Calculated properties

Q: What does PW6B95-D3(BJ)//ωB97X-D3(BJ) give for the reaction VOCl3 + CH3CH(CH3)OH → VO(CH3CH(CH3)O)Cl2 + HCl in the gas phase (remark: the same calculation in ωB97M-V missed its lab check on transition metals' reaction enthalpies)?
A: The reaction enthalpy at 298 K is -26.5 kJ/mol.

Q: What does CCSD(T)//ωB97X-D3(BJ) give for the insertion reaction Sn(CH3)4 + SiCl2 → Sn(SiCl2CH3)(CH3)3 in the gas phase?
A: The reaction enthalpy at 298 K is -190.6 kJ/mol.

Task: estimate the PBE0-D3(BJ)//ωB97X-D3(BJ) result for the gas-phase reaction RuHCl3 + H2 → RuH2Cl2 + HCl (remark: the same calculation in ωB97M-V missed its lab check on transition metals' reaction enthalpies; a ground state's spin is unsure).
Answer: reaction enthalpy at 298 K -11.7 kJ/mol

Q: What does PBE0-D3(BJ)//ωB97X-D3(BJ) give for gas-phase ligand exchange between In(C2H5)2F and Zn(C2H5)2 to form In(C2H5)3 and Zn(C2H5)F (remark: not checked against measurements)?
A: The reaction enthalpy at 298 K is 7.8 kJ/mol.

Task: estimate the PBE0-D3(BJ)//ωB97X-D3(BJ) result for the gas-phase reaction MoCl5 + PH3 → Mo(PH2)Cl4 + HCl (remark: the same calculation in ωB97M-V missed its lab check on transition metals' reaction enthalpies).
Answer: reaction enthalpy at 298 K 7.8 kJ/mol

Task: estimate the PW6B95-D3(BJ)//ωB97X-D3(BJ) result for the gas-phase reaction Mo(N(CH3)2)4 + Si(OH)(NH2)3 → Mo(OSi(NH2)3)(N(CH3)2)3 + HN(CH3)2 (second reactant: a molecular model of a silanol on nitride; surface modeled: silicon nitride) (remark: not checked against measurements; the new group bends back onto the metal, which a surface may not allow).
Answer: reaction enthalpy at 298 K -35.3 kJ/mol

Q: What does PBE0-D3(BJ)//ωB97X-D3(BJ) give for the homogeneous gas-phase silylation step VOCl3 + SiH2Cl2 → VO(SiHCl2)Cl2 + HCl (remark: not checked against measurements; a species has a lower, rearranged form)?
A: The reaction enthalpy at 298 K is 99.0 kJ/mol.

Q: What does CCSD(T)//ωB97X-D3(BJ) give for gas-phase ligand exchange between BCl2CH3 and Al(CH3)3 to form BCl(CH3)2 and Al(CH3)2Cl (remark: not checked against measurements)?
A: The reaction enthalpy at 298 K is -97.2 kJ/mol.

Task: estimate the r2SCAN-D4//ωB97X-D3(BJ) result for the gas-phase oxidative addition RhH(CO)3 + CH3OH → RhH2(CH3O)(CO)3 (remark: the same calculation in ωB97M-V missed its lab check on transition metals' reaction enthalpies).
Answer: reaction enthalpy at 298 K 54.2 kJ/mol

Task: estimate the CCSD(T)//ωB97X-D3(BJ) result for the vapor-phase protonolysis CpRh(η⁴-C4H6) + CH3OH → Rh(CH2CHCHCH2)(CH3O) + CpH (remark: the same calculation in ωB97M-V missed its lab check on transition metals' reaction enthalpies).
Answer: reaction enthalpy at 298 K 187.9 kJ/mol

Task: estimate the PBE0-D3(BJ)//ωB97X-D3(BJ) result for gas-phase ligand exchange between Nb(C2H5)F4 and Zn(C2H5)2 to form Nb(C2H5)2F3 and Zn(C2H5)F (remark: not checked against measurements).
Answer: reaction enthalpy at 298 K 42.8 kJ/mol

Q: What does PW6B95-D3(BJ)//ωB97X-D3(BJ) give for the gas-phase ligand exchange Zn(C2H5)2 + Al(N(CH3)2)3 → Zn(N(CH3)2)(C2H5) + Al(N(CH3)2)2(C2H5) (remark: not checked against measurements)?
A: The reaction enthalpy at 298 K is 50.5 kJ/mol.

Q: What does ωB97M-V//ωB97X-D3(BJ) give for the insertion reaction RuOF4 + SiCl2 → RuO(SiCl2F)F3 in the gas phase (remark: this method missed its lab check on transition metals' reaction enthalpies; a species has a lower, rearranged form)?
A: The reaction enthalpy at 298 K is -366.6 kJ/mol, the Gibbs energy of reaction at 100 °C and 1 bar is -308.3 kJ/mol, the Gibbs energy of reaction at 200 °C and 1 bar is -291.8 kJ/mol, the Gibbs energy of reaction at 300 °C and 1 bar is -275.4 kJ/mol and the Gibbs energy of reaction at 400 °C and 1 bar is -259.0 kJ/mol.

Task: estimate the PW6B95-D3(BJ)//ωB97X-D3(BJ) result for the formation of W(HCOO)(OH)Cl4 from WOCl4 and HCOOH via gas-phase addition (remark: not checked against measurements).
Answer: reaction enthalpy at 298 K 30.0 kJ/mol

Task: estimate the r2SCAN-D4//ωB97X-D3(BJ) result for the gas-phase ligand exchange NiH(tmeda)Cl + BH3 → NiH2(tmeda) + BH2Cl (tmeda: tetramethylethylenediamine) (remark: not checked against measurements; a ground state's spin is unsure).
Answer: reaction enthalpy at 298 K 21.4 kJ/mol

Q: What does CCSD(T)//ωB97X-D3(BJ) give for the gas-phase reaction Ga(C2H5)2I + HI → Ga(C2H5)I2 + C2H6?
A: The reaction enthalpy at 298 K is -138.2 kJ/mol.

Task: estimate the r2SCAN-D4//ωB97X-D3(BJ) result for the gas-phase protolysis Ni(EtCp)2 + HI → Ni(EtCp)I + EtCpH (EtCpH: 1-ethylcyclopentadiene) (remark: the same calculation in ωB97M-V missed its lab check on transition metals' reaction enthalpies).
Answer: reaction enthalpy at 298 K -12.3 kJ/mol

Task: estimate the PBE0-D3(BJ)//ωB97X-D3(BJ) result for the gas-phase insertion Pt(CH3)2(CO)2 + SiHCl → Pt(SiHClCH3)(CH3)(CO)2 (remark: the same calculation in ωB97M-V missed its lab check on transition metals' reaction enthalpies).
Answer: reaction enthalpy at 298 K -300.9 kJ/mol

Q: What does PBE0-D3(BJ)//ωB97X-D3(BJ) give for the abstraction reaction Ni(TMEDA)Cl2 + NH2 -> Ni(CH3N(CH2)CH2CH2N(CH3)CH3)Cl2 + NH3 (gas phase) (tmeda: tetramethylethylenediamine) (remark: the same calculation in ωB97M-V missed its lab check on transition metals' reaction enthalpies; spin-contaminated)?
A: The reaction enthalpy at 298 K is -103.4 kJ/mol.

Task: estimate the PW6B95-D3(BJ)//ωB97X-D3(BJ) result for the gas-phase protolysis Pt(CH3O)(MeCp)(CH3)2 + CH3OH → Pt(CH3O)2(MeCp)(CH3) + CH4 (remark: the same calculation in ωB97M-V missed its lab check on transition metals' reaction enthalpies).
Answer: reaction enthalpy at 298 K 19.6 kJ/mol

Task: estimate the ωB97M-V//ωB97X-D3(BJ) result for gas-phase ligand exchange between Ta(CH3)Cl4 and Al(CH3)3 to form Ta(CH3)2Cl3 and Al(CH3)2Cl (remark: not checked against measurements).
Answer: reaction enthalpy at 298 K -36.3 kJ/mol, Gibbs energy of reaction at 100 °C and 1 bar -38.0 kJ/mol, Gibbs energy of reaction at 200 °C and 1 bar -38.9 kJ/mol, Gibbs energy of reaction at 300 °C and 1 bar -39.8 kJ/mol and Gibbs energy of reaction at 400 °C and 1 bar -40.8 kJ/mol

Task: estimate the PW6B95-D3(BJ)//ωB97X-D3(BJ) result for gas-phase ligand exchange between WO2Cl2 and SiH(CH3)3 to form WH(O)2Cl and SiCl(CH3)3 (remark: not checked against measurements).
Answer: reaction enthalpy at 298 K 16.6 kJ/mol

Q: What does PBE0-D3(BJ)//ωB97X-D3(BJ) give for the gas-phase ligand exchange Ta(CH3)4Cl + Al(CH3)3 → Ta(CH3)5 + Al(CH3)2Cl (remark: not checked against measurements)?
A: The reaction enthalpy at 298 K is 14.4 kJ/mol.

Q: What does ωB97M-V//ωB97X-D3(BJ) give for the homogeneous gas-phase silylation step SnCl4 + Si2Cl6 → Sn(SiCl3)Cl3 + SiCl4 (remark: not checked against measurements)?
A: The reaction enthalpy at 298 K is -44.5 kJ/mol, the Gibbs energy of reaction at 100 °C and 1 bar is -46.7 kJ/mol, the Gibbs energy of reaction at 200 °C and 1 bar is -47.3 kJ/mol, the Gibbs energy of reaction at 300 °C and 1 bar is -47.9 kJ/mol and the Gibbs energy of reaction at 400 °C and 1 bar is -48.5 kJ/mol.

Task: estimate the ωB97M-V//ωB97X-D3(BJ) result for the gas-phase reaction BH2CH3 + H2 → BH3 + CH4.
Answer: reaction enthalpy at 298 K -1.2 kJ/mol, Gibbs energy of reaction at 100 °C and 1 bar 0.1 kJ/mol, Gibbs energy of reaction at 200 °C and 1 bar 0.9 kJ/mol, Gibbs energy of reaction at 300 °C and 1 bar 2.1 kJ/mol and Gibbs energy of reaction at 400 °C and 1 bar 3.5 kJ/mol

Q: What does PBE0-D3(BJ)//ωB97X-D3(BJ) give for the gas-phase abstraction reaction of O atoms with AlH(CH3)2 to give AlH(CH2)(CH3) and OH?
A: The reaction enthalpy at 298 K is -23.7 kJ/mol.

Q: What does PW6B95-D3(BJ)//ωB97X-D3(BJ) give for the gas-phase ligand exchange Ti(N(CH3)2)2Cl2 + AlCl3 → Ti(N(CH3)2)Cl3 + Al(N(CH3)2)Cl2 (remark: not checked against measurements)?
A: The reaction enthalpy at 298 K is 0.4 kJ/mol.

Task: estimate the CCSD(T)//ωB97X-D3(BJ) result for the gas-phase reaction In(CH3O)(CH3)2 + CH3OH → In(CH3O)2(CH3) + CH4.
Answer: reaction enthalpy at 298 K -48.6 kJ/mol

Q: What does PW6B95-D3(BJ)//ωB97X-D3(BJ) give for the gas-phase reaction WOCl3I + HI → WOCl2I2 + HCl (remark: the same calculation in ωB97M-V missed its lab check on transition metals' reaction enthalpies)?
A: The reaction enthalpy at 298 K is 3.2 kJ/mol.

Q: What does ωB97M-V//ωB97X-D3(BJ) give for the gas-phase protolysis MoI4 + CH3CH(CH3)OH → Mo(CH3CH(CH3)O)I3 + HI (remark: this method missed its lab check on transition metals' reaction enthalpies)?
A: The reaction enthalpy at 298 K is 2.1 kJ/mol, the Gibbs energy of reaction at 100 °C and 1 bar is 5.9 kJ/mol, the Gibbs energy of reaction at 200 °C and 1 bar is 7.3 kJ/mol, the Gibbs energy of reaction at 300 °C and 1 bar is 8.5 kJ/mol and the Gibbs energy of reaction at 400 °C and 1 bar is 9.8 kJ/mol.

Q: What does r2SCAN-D4//ωB97X-D3(BJ) give for the gas-phase protolysis MoO2(acac)2 + HI → MoO2(acac)I + Hacac (Hacac: acetylacetone (enol), acac: acetylacetonate) (remark: the same calculation in ωB97M-V missed its lab check on transition metals' reaction enthalpies)?
A: The reaction enthalpy at 298 K is 18.9 kJ/mol.

Task: estimate the ωB97M-V//ωB97X-D3(BJ) result for the gas-phase ligand exchange Ru(MeCp)2 + Al(CH3)3 → Ru(MeCp)(CH3) + Al(MeCp)(CH3)2 (remark: not checked against measurements).
Answer: reaction enthalpy at 298 K 300.5 kJ/mol, Gibbs energy of reaction at 100 °C and 1 bar 283.0 kJ/mol, Gibbs energy of reaction at 200 °C and 1 bar 278.3 kJ/mol, Gibbs energy of reaction at 300 °C and 1 bar 273.5 kJ/mol and Gibbs energy of reaction at 400 °C and 1 bar 268.7 kJ/mol